| formula | system | functional | remark | result |
|---|---|---|---|---|
| Co(CH3CH(CH2)NC(CH3)NCH(CH3)CH3) adsorbed on Co/Si-terminated CoSi(100) precovered with 15.4 Si per nm² | in-plane cell area 1.56 nm² | optB88-vdW//rev-vdW-DF2 | the same calculation in rev-vdW-DF2 missed its lab check on clean surfaces; the surface itself rearranges; the layer rearranges into a higher form than its reference, and a lower one may exist; the layer is metastable | formation energy referenced to solid Co and gas-phase CH₄, NH₃ and H₂ 4.48 eV |
| H_i in the interfacial region of GeO₂ on Ge(110) | 0.9 Å into the amorphous GeO2 from interface 2, bonded to 1 O at charge +1, bonded to 1 O at charge -1, Fermi level at the VBM of Ge, against H2 molecules | HSE06 | one site in one model; not checked against measurements | ΔE_f, charge state +1 -0.19 eV |
| oxygen vacancy (V_O) in the vicinity of the SiO₂/GaN(11̄00) interface | 3.9 Å from interface 1 on the amorphous SiO₂ side, site bound to 2 Si, Fermi energy at the GaN valence band edge, chemical potential from molecular O₂ | HISS | one site in one model; not checked against measurements | ΔE_f, charge state +2 2.82 eV; ΔE_f, charge state +1 4.70 eV; ΔE_f, charge state 0 5.46 eV |
| CH₃CH₂CHC adsorbate on the Al/Ru-terminated RuAl(110) facet | - | rev-vdW-DF2 | this method missed its lab check | formation energy relative to CH₄(g) and H₂(g) 2.72 eV |